Within vdW-DF3-opt1, WSnCu6Se4S4 (Imm2) is found to have an energy of mixing from Cu6SnWSe8 and Cu6SnWS8 in the F-43m structure of 1.904 meV/atom.